Relaxed structures from a DFT study of an As vacancy near the interface of Al2O3 on In0.5Ga0.5As(110)

They can include metastable forms and reference structures, such as a clean host or a free molecule. Learned potentials proposed many of the starting structures, and made any amorphous part.

A periodic cell (Al60As53Ga30H4In24O90, charge -1), relaxed in r2SCAN:
261
Lattice="11.849 0 0 0 12.4576 0 0.4713 -0.3127 30.4117" pbc="T T T"
As 1.619 4.081 0.192
As 1.615 8.181 0.211
As 7.364 8.234 0.21
As 1.61 12.373 0.329
As 7.812 4.125 0.452
Ga 3.078 6.135 0.528
Ga 9.075 1.887 0.666
Ga 8.902 6.431 0.696
Ga 8.939 10.015 0.741
As 7.726 12.26 0.809
Ga 2.724 2.037 0.885
Ga 2.718 10.244 0.857
H 8.523 12.274 2.097
In 0.221 4.08 2.427
In 6.102 4.116 2.527
In 0.273 8.167 2.475
In 6.055 8.152 2.506
In 0.163 12.3 2.532
As 4.439 2.06 2.621
As 4.415 6.111 2.628
As 10.432 6.151 2.599
As 4.396 10.198 2.638
As 10.479 1.978 2.657
As 10.436 10.187 2.666
In 5.834 12.342 2.72
As 7.65 4.038 4.648
As 7.617 8.162 4.635
Ga 8.989 1.949 4.676
Ga 3.052 1.984 4.706
As 1.676 4.048 4.657
Ga 3.113 6.084 4.728
Ga 9.028 6.114 4.688
As 1.725 8.149 4.667
Ga 3.071 10.228 4.739
Ga 8.982 10.234 4.689
As 1.717 12.32 4.663
As 7.595 12.325 4.688
As 4.453 1.944 6.733
As 10.34 1.934 6.744
In 11.948 8.162 6.736
In 11.939 12.312 6.737
In 6.061 4.025 6.761
In 11.944 4.011 6.781
As 4.43 6.072 6.812
As 10.352 6.085 6.784
In 6.069 8.115 6.774
As 4.467 10.214 6.769
As 10.327 10.232 6.753
In 6.036 12.316 6.804
Ga 8.999 1.944 8.842
Ga 3.067 1.97 8.779
As 1.677 8.165 8.824
Ga 3.039 10.245 8.798
Ga 8.933 10.195 8.823
As 1.692 12.331 8.801
As 1.667 4.002 8.893
As 7.613 4.007 8.878
Ga 9.091 6.007 8.947
Ga 3.033 6.07 8.879
As 7.63 8.064 8.895
As 7.629 12.319 8.869
As 4.461 10.254 10.809
In 6.007 -0.09 10.94
As 4.387 1.958 10.859
As 10.39 1.972 10.88
In 5.919 8.077 10.94
In 11.914 8.101 10.919
As 10.298 10.185 10.851
In 11.879 12.266 10.856
In 5.956 4.061 10.951
As 10.565 5.848 11.01
As 4.216 6.038 11.045
In 0.584 3.653 11.342
Ga 2.695 2.04 12.688
Ga 8.848 10.334 12.85
Ga 9.027 2.045 12.946
Ga 9.028 6.133 12.949
Ga 3.144 10.293 12.873
As 1.679 12.265 12.894
As 7.582 0.012 13.017
As 7.582 4.093 13.021
As 7.599 8.182 12.952
As 1.676 8.313 12.97
Ga 2.7 6.076 13.175
In 0.642 4.481 14.602
In 11.782 0.007 14.833
As 10.673 2.345 14.796
As 4.227 2.051 14.928
As 4.555 10.423 14.887
As 10.199 10.399 14.861
As 4.342 6.207 15.02
As 10.455 6.203 14.977
In 5.989 8.238 15.035
In 11.852 8.43 14.981
In 5.873 4.067 15.064
In 6.146 0.097 15.259
Ga 2.602 6.527 16.719
Ga 2.975 10.363 16.739
As 1.547 -0.044 16.905
Ga 2.75 2.083 16.934
As 7.85 3.938 16.9
Ga 8.887 10.37 16.927
Ga 9.573 2.035 17.017
Ga 9.024 6.093 16.963
As 1.475 4.319 17.225
As 7.576 8.132 17.154
As 1.343 8.538 17.171
As 7.854 0.179 17.36
H 3.938 10.494 17.998
H 7.263 3.909 18.301
O 3.582 6.7 18.343
O 10.322 10.027 18.269
O 10.765 2.802 18.372
O 9.955 5.557 18.804
O 3.401 1.48 18.851
Al 11.297 4.411 18.955
O 10.422 0.465 19.125
O 4.986 4.102 19.109
Al 2.108 0.183 19.25
Al 11.006 11.363 19.188
Al 3.783 5.313 19.374
Al 3.883 7.88 19.599
Al 7.055 8.47 19.597
O 5.181 9.06 19.57
Al 9.754 9.129 19.707
O 8.057 9.904 19.669
O 0.812 11.201 19.722
Al 11.141 1.83 19.912
Al 4.028 2.703 19.947
O 8.781 7.687 19.869
O 6.285 11.604 20.016
O 1.101 1.396 20.235
O 2.786 4.098 20.21
Al 9.016 6.047 20.223
Al 4.873 10.658 20.296
O 3.218 11.335 20.255
O 5.944 2.326 20.378
Al 6.249 4.043 20.36
O 0.766 5.762 20.424
O 2.332 8.415 20.373
O 7.359 5.412 20.516
O 4.534 6.512 20.522
Al 1.913 10.155 20.539
Al 6.339 0.705 20.721
O 10.942 3.634 20.655
O 11.302 8.562 20.662
O 10.077 10.743 20.765
Al 8.141 11.227 20.751
Al 0.821 7.438 20.9
O 8.06 0.548 21.106
O 6.709 7.968 21.377
Al 1.678 4.646 21.47
O 3.559 2.158 21.644
Al 5.958 6.337 21.592
O 10.688 1.256 21.703
Al 1.861 1.81 21.758
O 9.85 5.949 21.843
O 5.467 4.51 21.905
Al 11.188 9.967 21.964
O 5.282 0.442 22.058
O 1.196 9.997 22.15
O 4.996 10.22 22.078
Al 9.025 1.435 22.223
Al 10.244 4.212 22.192
O 7.77 10.511 22.381
O 1.146 3.225 22.497
Al 6.466 9.281 22.525
O 8.761 3.171 22.59
O 2.636 5.455 22.714
O 0.586 7.122 22.721
O 1.428 0.525 22.936
Al 11.482 0.444 23.045
Al 4.837 1.998 22.965
Al 10.64 7.171 22.982
O 5.218 6.606 23.166
O 10.424 8.899 23.173
Al 4.775 11.636 23.212
Al 4.336 5.044 23.319
O 11.043 11.265 23.291
O 8.946 0.462 23.708
O 11.142 4.403 23.695
Al 1.974 9.68 23.704
O 2.907 8.201 23.817
O 6.464 1.994 23.883
Al 1.974 6.639 23.908
Al 7.964 11.407 23.936
O 4.286 3.434 24.031
O 4.101 0.756 24.128
Al 7.618 3.326 24.094
O 3.216 10.914 24.116
O 6.147 8.762 24.162
O 6.264 11.708 24.185
Al 0.48 3.014 24.277
O 11.204 1.569 24.372
Al 4.541 7.667 24.389
Al 2.36 0.583 24.461
O 10.133 6.728 24.608
Al 10.722 10.056 24.586
O 6.947 4.775 24.651
O 2.072 2.256 24.945
O 3.61 6.047 24.903
O 0.706 9.698 24.902
O 8.867 10.295 24.949
Al 9.53 1.298 25.221
Al 11.24 5.353 25.244
Al 6.022 0.698 25.256
O 8.84 2.938 25.34
O 0.917 6.413 25.387
Al 3.702 2.808 25.563
O 12.097 3.858 25.839
Al 6.566 8.536 25.88
O 2.07 -0.177 26.023
O 7.727 0.49 25.958
Al 3.333 11.039 25.952
O 7.536 7.037 26.06
Al 9.288 7.051 26.147
O 4.833 8.197 26.109
O 5.016 1.814 26.326
Al 6.865 5.334 26.282
O 4.934 11.477 26.306
O 10.78 10.328 26.361
Al 3.792 5.628 26.633
O 3.001 4.004 26.728
O 10.214 5.667 26.752
O 2.53 9.726 26.812
Al 0.661 9.957 26.759
Al 8.993 10.116 26.779
O 10.1 1.43 26.876
O 7.145 9.839 26.916
Al 8.995 3.066 27.146
O 5.385 5.461 27.07
Al 1.192 6.83 27.137
Al 1.326 3.681 27.234
O 9.461 8.386 27.283
O 2.911 6.98 27.426
O 7.746 4.329 27.48
Al 3.751 8.582 27.502
O 12.16 8.29 27.579
Al 7.928 0.356 27.722
Al 5.762 10.749 27.688
Al 1.766 0.336 27.794
O 0.949 1.989 27.803
O 0.757 5.279 27.943
O 0.505 11.474 27.945
O 9.088 11.482 27.974
Al 4.963 1.23 28.078
Al 11.093 1.868 28.246
O 6.288 -0.105 28.293
O 3.391 0.578 28.256
O 8.052 2.006 28.265
O 10.413 3.52 28.307
Al 10.868 5.222 28.346
O 4.752 9.587 28.476
Al 10.675 8.259 28.624
Al 10.735 11.488 28.792
Al 6.966 3.336 28.853
O 5.438 2.598 29.002
O 10.52 6.611 29.351
O 10.708 0.715 29.504
O 10.589 9.818 29.492
H 4.622 5.822 29.793

A periodic cell (Al60As53Ga30H4In24O90, charge +2, net moment 1 μB), relaxed in r2SCAN:
261
Lattice="11.849 0 0 0 12.4576 0 0.4713 -0.3127 30.4117" pbc="T T T"
As 1.61 4.134 0.219
As 1.615 8.235 0.196
As 7.346 8.266 0.198
As 1.619 12.441 0.324
As 7.805 4.151 0.439
Ga 3.069 6.187 0.516
Ga 9.062 1.916 0.664
Ga 8.887 6.461 0.678
Ga 8.921 10.041 0.738
Ga 2.713 10.301 0.839
As 7.714 12.295 0.817
Ga 2.728 2.101 0.908
H 8.522 12.302 2.099
In 0.209 4.126 2.446
In 0.262 8.22 2.443
In 6.104 4.164 2.505
In 6.044 8.203 2.482
In 0.154 12.355 2.507
As 4.417 6.158 2.612
As 10.426 6.2 2.588
As 4.399 10.255 2.624
As 10.471 2.026 2.665
As 4.436 2.122 2.664
As 10.43 10.24 2.66
In 5.828 12.404 2.708
As 7.652 4.094 4.64
As 1.736 8.209 4.63
As 7.623 8.222 4.609
As 1.725 12.388 4.64
Ga 8.995 2.012 4.68
Ga 3.048 2.051 4.734
As 1.67 4.108 4.697
Ga 3.11 6.138 4.689
Ga 9.028 6.169 4.656
Ga 3.066 10.297 4.701
Ga 8.973 10.303 4.668
As 7.592 12.398 4.692
In 0.112 -0.068 6.693
In 6.056 4.074 6.726
In 6.047 8.201 6.705
In 11.947 8.226 6.664
As 4.472 10.3 6.738
As 10.358 10.315 6.719
In 6.032 -0.049 6.792
As 4.421 2.023 6.81
As 10.366 2.003 6.77
In 0.12 4.078 6.838
As 4.438 6.129 6.773
As 10.367 6.144 6.756
As 1.708 -0.081 8.786
Ga 3.008 2.031 8.846
As 7.644 4.061 8.833
Ga 3.011 6.124 8.783
Ga 9.047 6.112 8.841
As 1.698 8.227 8.754
As 7.685 8.201 8.778
Ga 3.069 10.297 8.752
Ga 9.003 10.307 8.776
As 7.665 -0.051 8.852
Ga 9.046 2.022 8.862
As 1.625 4.077 9.062
In 11.941 -0.069 10.829
As 4.483 6.115 10.787
In 6.078 8.222 10.824
In 11.933 8.199 10.798
As 4.471 10.29 10.784
As 10.357 10.297 10.838
In 6.031 -0.073 10.89
As 4.415 2.023 10.929
In 6.099 4.048 10.945
As 10.418 6.076 10.943
As 10.41 2.043 10.976
In 0.261 4.059 11.439
Ga 3.164 10.265 12.837
Ga 8.906 10.299 12.821
Ga 3.398 6.562 12.865
As 7.608 8.195 12.945
As 1.696 8.268 12.884
As 1.706 12.264 12.928
As 7.58 -0.071 12.999
Ga 3.339 1.575 13.045
Ga 8.995 1.949 13.008
As 7.675 4.07 13.025
Ga 9.023 6.174 12.968
In 0.343 4.032 14.548
As 10.278 10.21 14.809
In 11.912 8.208 14.947
As 4.505 10.267 14.888
In 11.842 12.272 14.913
As 10.498 2.006 14.999
As 10.458 6.036 14.974
As 4.409 6.097 15.002
In 6.054 8.165 15.048
In 6.085 4.016 15.092
In 6.105 -0.128 15.191
As 4.454 1.981 15.181
Ga 2.602 6.438 16.668
Ga 2.944 10.254 16.751
As 1.621 -0.095 16.924
Ga 8.962 10.081 16.868
Ga 2.748 2.068 17.011
As 7.961 3.729 17.037
As 1.455 4.264 17.049
Ga 9.088 5.919 17.03
As 7.947 -0.122 17.096
As 1.322 8.433 17.144
As 7.601 7.954 17.181
Ga 9.788 1.832 17.392
H 3.915 10.316 17.989
H 7.202 3.901 18.337
O 3.57 6.645 18.308
O 10.338 10.023 18.258
O 10.984 2.888 18.489
O 3.384 1.488 18.866
O 9.977 5.558 18.863
O 10.452 0.574 18.968
O 4.989 4.09 19.126
Al 11.39 4.523 19.16
Al 10.972 11.403 19.166
Al 2.111 0.165 19.29
Al 3.811 5.314 19.407
Al 3.869 7.88 19.543
O 5.187 9.054 19.545
Al 7.05 8.467 19.619
O 8.049 9.914 19.638
Al 9.756 9.137 19.706
O 0.774 11.221 19.72
O 8.778 7.698 19.872
Al 11.202 1.876 20.005
Al 4.023 2.708 19.971
O 6.267 11.633 19.97
O 2.753 4.111 20.179
O 3.199 11.299 20.21
O 1.118 1.378 20.282
O 0.687 5.696 20.347
Al 8.992 6.06 20.259
O 2.292 8.387 20.307
Al 4.872 10.651 20.295
O 5.942 2.31 20.382
Al 6.249 4.029 20.393
O 7.345 5.412 20.518
O 4.53 6.541 20.503
Al 1.877 10.131 20.515
O 11.301 8.582 20.622
O 10.072 10.789 20.726
Al 6.311 0.694 20.77
O 10.923 3.635 20.768
Al 8.116 11.21 20.765
Al 0.78 7.41 20.86
O 8.05 0.54 21.083
O 6.704 7.969 21.379
Al 1.662 4.623 21.483
Al 5.935 6.344 21.601
O 10.662 1.19 21.668
O 3.555 2.179 21.658
Al 1.872 1.8 21.814
O 5.438 4.522 21.899
O 9.813 5.956 21.872
Al 11.185 9.979 21.954
O 5.221 0.415 22.061
O 1.192 9.984 22.134
O 4.987 10.21 22.06
Al 9.003 1.419 22.231
Al 10.178 4.223 22.268
O 7.757 10.503 22.377
O 1.137 3.219 22.515
Al 6.451 9.273 22.54
O 8.724 3.151 22.606
O 2.63 5.46 22.686
O 0.562 7.069 22.662
O 1.413 0.511 22.961
Al 4.813 1.978 23.005
Al 10.626 7.165 23.005
Al 11.464 0.435 23.057
O 10.421 8.895 23.141
O 5.195 6.612 23.165
Al 4.74 11.607 23.227
Al 4.327 5.043 23.342
O 11.028 11.254 23.278
O 8.933 0.444 23.704
O 11.123 4.411 23.727
Al 1.96 9.673 23.707
O 2.881 8.186 23.8
O 6.437 1.959 23.884
Al 1.959 6.626 23.902
O 4.264 3.426 24.041
Al 7.946 11.396 23.956
O 4.07 0.736 24.145
Al 7.569 3.299 24.121
O 3.216 10.884 24.129
O 6.122 8.759 24.168
O 6.242 11.686 24.17
Al 0.455 3.016 24.308
O 11.169 1.579 24.356
Al 4.517 7.669 24.394
Al 2.331 0.589 24.496
O 6.899 4.761 24.647
O 10.124 6.744 24.628
Al 10.706 10.043 24.581
O 3.587 6.035 24.897
O 0.684 9.684 24.892
O 8.853 10.265 24.939
O 2.052 2.262 24.959
Al 9.493 1.285 25.233
Al 5.973 0.637 25.295
O 8.805 2.924 25.347
Al 11.225 5.359 25.274
O 0.9 6.416 25.379
Al 3.688 2.815 25.588
O 12.075 3.858 25.864
Al 6.545 8.532 25.889
O 2.045 -0.19 26.037
O 7.713 0.454 25.952
Al 3.326 11.044 25.969
O 7.518 7.034 26.058
O 4.809 8.198 26.111
Al 9.267 7.06 26.166
O 5.001 1.816 26.338
Al 6.843 5.333 26.28
O 4.936 11.509 26.294
O 10.765 10.341 26.35
Al 3.77 5.632 26.64
O 2.98 4.009 26.743
O 10.193 5.674 26.769
O 2.512 9.729 26.811
Al 0.642 9.966 26.759
Al 8.979 10.12 26.78
O 10.084 1.431 26.88
O 7.128 9.845 26.911
O 5.363 5.463 27.069
Al 1.172 6.839 27.137
Al 8.978 3.072 27.153
Al 1.309 3.687 27.258
O 9.443 8.396 27.296
O 2.89 6.985 27.426
O 7.727 4.334 27.478
Al 3.728 8.585 27.506
O 12.139 8.298 27.58
Al 7.917 0.355 27.727
Al 5.753 10.759 27.689
Al 1.748 0.334 27.821
O 0.938 1.993 27.825
O 0.737 5.291 27.951
O 0.485 11.474 27.961
O 9.075 11.482 27.981
Al 4.948 1.235 28.095
O 3.385 0.557 28.248
O 6.275 -0.099 28.298
Al 11.076 1.871 28.251
O 8.027 2.01 28.26
O 10.395 3.524 28.315
Al 10.85 5.227 28.361
O 4.727 9.608 28.465
Al 10.661 8.271 28.633
Al 6.941 3.343 28.849
Al 10.717 11.497 28.804
O 5.415 2.603 29.025
O 10.504 6.621 29.366
O 10.686 0.727 29.517
O 10.575 9.828 29.508
H 4.615 5.864 29.784

A periodic cell (Al60As53Ga30H4In24O90, charge +3), relaxed in r2SCAN:
261
Lattice="11.849 0 0 0 12.4576 0 0.4713 -0.3127 30.4117" pbc="T T T"
As 1.67 4.148 0.119
As 1.635 8.24 0.15
As 7.341 8.269 0.158
As 1.655 0.003 0.277
As 7.812 4.15 0.418
Ga 3.103 6.209 0.459
Ga 9.06 1.907 0.623
Ga 8.879 6.465 0.643
Ga 8.917 10.033 0.713
Ga 2.752 10.31 0.74
Ga 2.792 2.121 0.82
As 7.724 12.288 0.786
H 8.542 12.305 2.063
In 0.22 4.139 2.307
In 0.275 8.232 2.383
In 6.052 8.223 2.433
In 0.174 12.367 2.439
In 6.122 4.178 2.464
As 10.444 6.211 2.53
As 10.495 2.039 2.6
As 4.468 2.133 2.609
As 4.441 6.174 2.562
As 4.409 10.271 2.561
As 10.453 10.253 2.615
In 5.844 12.409 2.653
As 1.712 4.128 4.539
As 7.656 8.248 4.543
As 1.742 -0.047 4.576
As 7.62 -0.043 4.628
Ga 9.015 2.03 4.599
As 7.68 4.115 4.589
Ga 3.13 6.17 4.619
Ga 9.05 6.191 4.588
As 1.752 8.231 4.57
Ga 3.074 10.32 4.626
Ga 9.002 10.327 4.612
Ga 3.071 2.061 4.655
In 0.132 -0.045 6.62
In 0.13 4.103 6.606
In 6.069 8.248 6.614
In 0.116 8.261 6.593
In 6.06 -0.038 6.71
As 4.463 2.04 6.734
As 10.385 2.025 6.689
In 6.083 4.1 6.66
As 4.482 6.167 6.696
As 10.388 6.178 6.691
As 4.485 10.33 6.66
As 10.38 10.344 6.673
As 1.738 -0.07 8.716
Ga 9.017 2.017 8.74
As 1.774 4.109 8.747
Ga 3.084 6.236 8.703
Ga 9.009 6.195 8.733
As 1.726 8.283 8.686
As 7.676 8.269 8.71
Ga 3.13 10.329 8.694
Ga 9.044 10.345 8.734
As 7.66 -0.045 8.79
Ga 3.083 1.987 8.774
As 7.667 4.098 8.774
In 11.708 4.113 10.455
As 4.504 6.157 10.75
As 4.512 10.327 10.741
In 0.18 -0.07 10.787
In 0.173 8.295 10.763
In 6.12 8.261 10.793
As 10.386 10.341 10.815
In 6.083 -0.04 10.868
As 10.368 1.965 10.878
As 4.446 2.053 10.901
In 6.122 4.086 10.881
As 10.364 6.256 10.87
Ga 3.466 6.652 12.843
Ga 3.235 10.319 12.814
Ga 8.964 10.346 12.827
As 7.642 8.234 12.928
As 1.742 8.326 12.878
As 1.75 12.301 12.914
As 7.624 -0.025 12.982
Ga 8.995 2.021 12.951
As 7.669 4.111 12.986
Ga 9.014 6.184 12.953
Ga 3.475 1.524 13.057
As 4.62 10.377 14.833
As 10.276 10.27 14.856
In 11.912 12.276 14.923
As 10.446 1.941 14.975
As 4.415 6.129 14.984
As 10.428 6.228 15.006
In 6.069 8.217 15.041
In 11.997 8.349 14.981
In 6.115 4.076 15.101
As 4.53 2 15.2
In 6.307 -0.051 15.284
In 11.772 4.063 15.389
Ga 2.646 6.485 16.704
Ga 3.107 10.333 16.729
As 1.672 -0.099 16.93
Ga 8.932 10.246 16.939
As 7.966 3.811 17.002
Ga 2.828 2.015 17.053
Ga 9.014 6.025 17.074
As 7.575 8.065 17.189
As 1.448 8.528 17.157
As 1.59 4.269 17.317
As 7.823 -0.039 17.435
Ga 9.684 1.696 17.427
H 4.104 10.475 17.935
H 7.119 4.004 18.238
O 3.604 6.622 18.343
O 10.328 9.999 18.29
O 10.904 2.858 18.479
O 3.398 1.457 18.901
O 9.969 5.556 18.879
O 10.491 0.523 18.993
O 5.005 4.057 19.163
Al 11.343 4.48 19.209
Al 10.962 11.354 19.231
Al 2.104 0.129 19.322
Al 3.833 5.286 19.448
Al 3.855 7.844 19.603
O 5.155 9.026 19.581
Al 7.023 8.449 19.654
Al 9.732 9.101 19.733
O 8.042 9.877 19.685
O 0.779 11.189 19.725
O 8.743 7.659 19.862
Al 11.184 1.841 20.012
Al 4.027 2.679 20.018
O 6.257 11.563 20.074
O 2.775 4.092 20.227
O 3.184 11.252 20.227
O 1.111 1.36 20.291
Al 8.98 6.033 20.286
O 2.268 8.343 20.339
O 5.926 2.28 20.44
O 0.666 5.656 20.396
Al 4.849 10.608 20.357
Al 6.248 3.995 20.451
O 7.341 5.376 20.549
Al 1.858 10.091 20.542
O 4.526 6.511 20.551
O 11.274 8.537 20.65
Al 6.294 0.658 20.809
O 10.883 3.593 20.781
O 10.064 10.752 20.764
Al 8.074 11.184 20.797
Al 0.756 7.37 20.906
O 8.034 0.514 21.116
O 6.693 7.944 21.413
Al 1.667 4.599 21.52
Al 5.932 6.317 21.647
O 10.653 1.16 21.686
O 3.533 2.147 21.69
Al 1.848 1.773 21.836
O 5.436 4.5 21.944
O 9.805 5.928 21.893
Al 11.161 9.943 21.993
O 5.186 0.381 22.089
O 4.954 10.163 22.114
O 1.169 9.951 22.158
Al 8.994 1.392 22.253
Al 10.163 4.192 22.294
O 7.742 10.471 22.415
O 1.117 3.196 22.531
O 8.707 3.124 22.626
Al 6.437 9.245 22.583
O 2.624 5.437 22.724
O 0.548 7.045 22.702
O 1.395 0.482 22.979
Al 4.792 1.948 23.033
Al 10.611 7.135 23.036
Al 11.446 0.403 23.081
O 5.185 6.593 23.204
O 10.399 8.863 23.177
O 11.012 11.223 23.311
Al 4.72 11.577 23.264
Al 4.323 5.021 23.387
O 8.923 0.416 23.725
Al 1.939 9.647 23.735
O 11.109 4.379 23.751
O 2.866 8.165 23.837
O 6.422 1.93 23.899
Al 1.949 6.602 23.936
Al 7.931 11.372 23.986
Al 7.549 3.274 24.139
O 4.248 3.398 24.067
O 4.059 0.713 24.187
O 6.107 8.734 24.21
O 3.185 10.87 24.155
O 6.226 11.66 24.197
Al 0.442 2.987 24.334
O 11.153 1.554 24.376
Al 4.503 7.65 24.433
Al 2.315 0.555 24.517
Al 10.686 10.017 24.616
O 6.87 4.732 24.665
O 10.103 6.705 24.65
O 3.579 6.013 24.933
O 0.664 9.657 24.921
O 2.037 2.232 24.975
O 8.835 10.239 24.971
Al 9.478 1.262 25.248
Al 5.961 0.619 25.31
Al 11.21 5.327 25.297
O 8.788 2.901 25.364
O 0.884 6.388 25.402
Al 3.673 2.781 25.611
O 12.064 3.83 25.892
Al 6.53 8.504 25.928
O 7.698 0.428 25.968
Al 3.307 11.02 25.997
O 2.025 -0.216 26.062
O 7.496 7.003 26.083
Al 9.245 7.025 26.183
O 4.794 8.176 26.155
Al 6.82 5.305 26.298
O 4.918 11.474 26.322
O 5.005 1.801 26.362
O 10.748 10.318 26.386
Al 3.758 5.602 26.671
O 2.97 3.98 26.765
O 10.169 5.639 26.787
O 2.497 9.703 26.839
Al 0.63 9.942 26.782
Al 8.957 10.091 26.805
O 10.063 1.403 26.895
O 7.109 9.815 26.952
O 5.35 5.425 27.105
Al 8.96 3.047 27.168
Al 1.16 6.815 27.154
Al 1.302 3.665 27.289
O 9.424 8.365 27.307
O 7.709 4.307 27.491
O 2.876 6.956 27.453
Al 3.708 8.562 27.546
O 12.126 8.272 27.593
Al 7.9 0.331 27.74
Al 5.733 10.734 27.719
Al 1.738 0.31 27.845
O 0.928 1.967 27.84
O 0.718 5.272 27.969
O 0.477 11.45 27.979
O 9.054 11.459 27.999
Al 4.947 1.212 28.109
O 3.38 0.547 28.248
Al 11.068 1.848 28.25
O 6.262 -0.124 28.321
O 8.003 1.987 28.274
O 10.38 3.494 28.333
Al 10.834 5.198 28.37
O 4.696 9.597 28.516
Al 10.647 8.248 28.633
Al 10.703 11.475 28.794
Al 6.917 3.323 28.855
O 5.397 2.569 29.07
O 10.495 6.599 29.373
O 10.68 0.706 29.519
O 10.57 9.806 29.505
H 4.67 5.905 29.751
